Ba₄SrAu₂S₂O₆ (space group No. 12) by LDA (remark: doubtful: it includes the strain energy of another functional's geometry) -> excess enthalpy over a mechanical mixture of I4/mmm Ba₄SrAu₂O₈ and I4/mmm Ba₄SrAu₂S₈ 84.63 meV/atom
Ba₄SrAu₂S₄O₄ (space group No. 71) by LDA (remark: doubtful: it includes the strain energy of another functional's geometry) -> excess enthalpy over a mechanical mixture of I4/mmm Ba₄SrAu₂O₈ and I4/mmm Ba₄SrAu₂S₈ 131.7 meV/atom